Calculations on polar orthorhombic (Pca21) ZrO2 with Sb on 18.8% of the cation sites and compensating vacancies on 4.69% of the O sites (stress-free, one quasi-random Zr26Sb6O61 cell, lowest unconstrained path found for polarization reversal in 32 formula units) with HSE06 on r²SCAN+rVV10 geometries yield a calculated energy gap (at the transition state) of 3.20 eV.
Calculations on W-doped polar orthorhombic (Pca2_1) Hf0.5Zr0.5O2 with W on 6.25% of the cation sites and compensating vacancies on 3.12% of the cation sites (stress-free, one quasi-random Zr15Hf14W2O64 cell, uniform polarization reversal through the tetragonal structure) with HSE06 on r²SCAN+rVV10 geometries (remark: the tetragonal structure is distorted) yield a calculated energy gap (at the transition state) of 4.18 eV.
Calculations on wurtzite-structure Al0.75Sc0.25N with 8.33% of its cation sites occupied by Y ((0001) film at +2% biaxial strain, one quasi-random Al32Sc12Y4N48 cell) with HSE06 on r²SCAN+rVV10 geometries (remark: this method missed its lab check) yield a calculated energy gap (counting any defect levels) of 4.14 eV.
Calculations on tetragonal (P42/nmc) Hf0.5Zr0.5O2 with Y on 6.25% of the cation sites, Gd on 6.25% of the cation sites and compensating vacancies on 3.12% of the O sites (stress-free, one quasi-random Hf14Zr14Y2Gd2O62 cell) with hybrid DFT (HSE06) (remark: not checked against measurements; the tetragonal cell is distorted, and is tetragonal only on average; nearer to cubic than to tetragonal; 4f levels left out) yield a calculated energy gap (counting any defect levels) of 5.65 eV.
With HSE06 on r²SCAN+rVV10 geometries, we obtain for perovskite (BaTiO3)_8 containing 1 Ti-site Ga and 1 O-site F (lowest arrangement found, stress-free, space group Cm) (remark: not checked against measurements) a calculated energy gap of 3.53 eV.
With hybrid DFT (HSE06), we obtain for oxygen-deficient ferroelectric o-phase HfO2 (Pca2_1), uncompensated, O-site vacancy fraction 6.25% (stress-free, Hf32O60 cell) (remark: not checked against measurements) a calculated energy gap (counting any defect levels) of 1.37 eV.
With HSE06 on r²SCAN+rVV10 geometries, we obtain for the perovskite phase of GdScO3 ((001) film at +2% biaxial strain, space group P21/m) (remark: not checked against measurements; 4f levels left out) a calculated energy gap of 6.29 eV.
With HSE06 on r²SCAN+rVV10 geometries, we obtain for layered hexagonal (held flat) AlN with Zn on 33.3% of the cation sites and Ta on 16.7% of the cation sites (stress-free, one quasi-random Al24Zn16Ta8N48 cell) (remark: this method missed its lab check) a calculated energy gap (counting any defect levels) of 2.27 eV.
Calculations on the perovskite phase of CaTiO3 ((111) film clamped to the lattice of SrRuO3, space group Pc) with DD-PBE0 on r²SCAN+rVV10 geometries (remark: not checked against measurements) yield a calculated energy gap of 4.10 eV.
Calculations on an antiparallel bilayer of WSi2N4 in AbBcBbA CbBaBbC stacking (sites lettered from the bottom, anions in capitals) with HSE06 on r²SCAN+rVV10 geometries (remark: not checked against measurements) yield a calculated energy gap of 2.71 eV.
Calculations on a (110) MgO/BeO superlattice in the rock-salt structure (5 and 1 cation planes in turn, stress-free, space group Pm) with DD-PBE0 on r²SCAN+rVV10 geometries (remark: not checked against measurements) yield a calculated energy gap of 8.06 eV.
With DFT (LDA), we obtain for Hf0.5Zr0.5O2 with the monoclinic P21/c structure, Ba acceptors on 6.25% of the cation sublattice, O-site vacancies (3.12%) providing charge compensation (clamped to the polar phase's (001) plane at +2% biaxial strain, in its own lowest orientation, one quasi-random Hf15Zr15Ba2O62 cell) (remark: not checked against measurements) a calculated energy gap (counting any defect levels) of 3.72 eV.
Calculations on Co:ZrO2 in the antipolar Pbca phase, 9.38 cation% Co, with compensating V_O on 4.69% of O sites (stress-free, one quasi-random Zr29Co3O61 cell) with DFT-PBEsol (remark: not checked against measurements; a structure wasn't relaxed in its final electronic state) yield a calculated energy gap (counting any defect levels) of 0.18 eV.
Calculations on monoclinic (P21/c) ZrO2 with Gd on 12.5% of the cation sites and F on 6.25% of the anion sites (stress-free, one quasi-random Zr28Gd4O60F4 cell) with hybrid DFT (HSE06) (remark: not checked against measurements; 4f levels left out) yield a calculated energy gap (counting any defect levels) of 5.47 eV.
Calculations on vacancy-compensated Ca-doped Pca2₁ Hf0.5Zr0.5O2, Ca on 3.12% of cation sites and vacancies on 1.56% of O sites (clamped to the polar phase's (001) plane at +1% biaxial strain, in its own lowest orientation, one quasi-random Zr16Hf15CaO63 cell) with DFT-PBEsol (remark: not checked against measurements) yield a calculated energy gap (counting any defect levels) of 3.58 eV.
With HSE06 on r²SCAN+rVV10 geometries, we obtain for vacancy-compensated Mg-doped Pca2₁ HfO2, Mg on 3.12% of cation sites and vacancies on 1.56% of O sites ((001) film at 0% biaxial strain, one quasi-random Hf31MgO63 cell, lowest unconstrained path found for polarization reversal in 32 formula units) a calculated energy gap (at the transition state) of 5.67 eV.
With DD-PBE0 on r²SCAN+rVV10 geometries, we obtain for TiO2 (anatase, 8 f.u.) with Ti partially replaced by 1 Lu and 1 Ta (lowest arrangement found, stress-free, space group P2) (remark: not checked against measurements; its symmetry isn't settled; 4f levels left out) a calculated energy gap of 3.63 eV.
Calculations on Gd/Nb co-substituted Pca2₁ ZrO2 (Gd on 12.5% of cation sites, Nb on 12.5% of cation sites) (stress-free, one quasi-random Zr24Gd4Nb4O64 cell) with hybrid DFT (HSE06) (remark: not checked against measurements; the polar phase is strongly distorted; 4f levels left out) yield a calculated energy gap (counting any defect levels) of 5.01 eV.
With hybrid DFT (HSE06), we obtain for wurtzite-type AlN with yttrium on 16.7% of the cation sites, segregated to every second (0001) plane (stress-free, Al40Y8N48 cell) (remark: this method missed its lab check) a calculated energy gap (counting any defect levels) of 4.30 eV.
Calculations on the (100) 180° domain wall in orthorhombic Pca21 ZrO2 (with the tetragonal pattern reversed and the polar layers in register, strained across the polar axis by -1.5% along a and 0% along b) with r²SCAN+rVV10 (remark: not checked against measurements) yield a calculated energy gap (of a single domain, on the supercell's k-mesh) of 4.42 eV, a calculated energy gap (with the walls, on the supercell's k-mesh) of 4.18 eV, a valence-band edge shift with respect to the single domain of 0.14 eV and a conduction band offset relative to a single domain of -0.10 eV.
With HSE06 on r²SCAN+rVV10 geometries, we obtain for antipolar o-ZrO2 (Pbca) doped with 12.5 cat.% La and with F on 6.25% of the anion sites (stress-free, one quasi-random Zr28La4O60F4 cell) (remark: not checked against measurements) a calculated energy gap (counting any defect levels) of 5.34 eV.
With r²SCAN+rVV10, we obtain for the 180° domain wall on (010) in polar orthorhombic (Pca21) Hf0.5Zr0.5O2 (with the tetragonal pattern reversed and the polar layers shifted by half a cell, cations ordered in planes that alternate along c, at -2% biaxial strain across the polar axis) (remark: not checked against measurements) a calculated energy gap (of a single domain, on the supercell's k-mesh) of 4.52 eV, a calculated energy gap (with the walls, on the supercell's k-mesh) of 3.87 eV, a valence-band edge shift with respect to the single domain of 0.48 eV and a conduction band offset relative to a single domain of -0.17 eV.
With hybrid DFT (HSE06), we obtain for wurtzite Al0.67Sc0.33N with Ca on 2.08% of the cation sites and Hf on 2.08% of the cation sites (stress-free, one quasi-random Al30Sc16HfCaN48 cell) (remark: this method missed its lab check) a calculated energy gap (counting any defect levels) of 4.67 eV.
Calculations on perovskite SrHfO3:Al,Ta (1 Al_Hf + 1 Ta_Hf per 8 f.u.) (lowest arrangement found, stress-free, space group P-1) with HSE06 on r²SCAN+rVV10 geometries (remark: not checked against measurements) yield a calculated energy gap of 4.97 eV.
Calculations on wurtzite-structure AlN with 33.3% of its cation sites occupied by In ((0001) film at -1% biaxial strain, one quasi-random Al32In16N48 cell) with DFT (LDA) (remark: the same calculation in HSE06 missed its lab check) yield a calculated energy gap (counting any defect levels) of 2.15 eV.
With HSE06 on r²SCAN+rVV10 geometries, we obtain for vacancy-compensated Ca-doped Pca2₁ Hf0.5Zr0.5O2, Ca on 9.38% of cation sites and vacancies on 4.69% of O sites (stress-free, one quasi-random Zr15Hf14Ca3O61 cell) (remark: not checked against measurements; a more distorted form of the stress-free polar phase is lower) a calculated energy gap (counting any defect levels) of 5.22 eV.
Calculations on a 5-layer stack of MoS2 in AbA BcB AbA CaC AcA stacking (sites lettered from the bottom, anions in capitals) with rev-vdW-DF2 with spin-orbit coupling (remark: not checked against measurements) yield a calculated energy gap of 0.89 eV.
Calculations on Sr:ZrO2 in the antipolar Pbca phase, 3.12 cation% Sr, with compensating V_O on 1.56% of O sites (stress-free, one quasi-random Zr31SrO63 cell) with DFT-PBEsol (remark: not checked against measurements) yield a calculated energy gap (counting any defect levels) of 3.73 eV.
Calculations on polar orthorhombic (Pca21) HfO2 (stress-free, uniform polarization reversal through the tetragonal structure) with HSE06 on r²SCAN+rVV10 geometries yield a calculated energy gap (at the transition state) of 6.42 eV.
Calculations on non-polar orthorhombic (Pbcn) HfO2 with Ce on 12.5% of the cation sites, with the dopants filling adjacent cation planes in turn, normal to the polar phase's c axis (stress-free, Hf28Ce4O64 cell) with r²SCAN+rVV10 (remark: not checked against measurements) yield a calculated energy gap (counting any defect levels) of 2.44 eV.
With HSE06 on r²SCAN+rVV10 geometries, we obtain for polar o-HfO2 with 12.5% of the cations replaced by Ce (stress-free, one quasi-random Hf28Ce4O64 cell, uniform polarization reversal with the polar and spacer layers swapping roles) (remark: another path to the same state is lower) a calculated energy gap (at the transition state) of 4.10 eV.
Calculations on polar o-ZrO2 with 6.25% of the cations replaced by Ti ((001) film at +1% biaxial strain, one quasi-random Zr30Ti2O64 cell, lowest unconstrained path found for polarization reversal in 32 formula units) with HSE06 on r²SCAN+rVV10 geometries yield a calculated energy gap (at the transition state) of 4.92 eV.